Computed values

According to PBEsol on HSE06 geometries, Ge-site Fe in argutite (germanium oxide) (charge +1, spin 3/2, about D2h symmetry, nucleus: Ge with 6 O at 1.86 to 1.90 Å, 2.89 Å from the atom with the most spin, mean of 2 alike) (remark: not a gapped ground state in this method; the isotropic part lacks core polarization) has an isotropic hyperfine coupling A_iso of the ⁷³Ge nucleus of -1.71 MHz and an anisotropic ⁷³Ge hyperfine coupling constant b (A∥ = a + 2b) of -0.23 MHz.
At the HSE level, a substitutional Sb atom complexed with the vacancy in diamond-cubic germanium [Fd-3m] (at the measured lattice, charge -2, spin 1/2, about Cs symmetry, nucleus: Ge with 4 Ge at 2.45 to 2.46 Å, 4.3 Å from the atom with the most spin, mean of 2 alike) (remark: probably depends on the cell's size; the isotropic part lacks core polarization) shows an isotropic hyperfine coupling A_iso of the ⁷³Ge nucleus of -3.96 MHz and an anisotropic ⁷³Ge hyperfine coupling constant b (A∥ = a + 2b) of -1.07 MHz.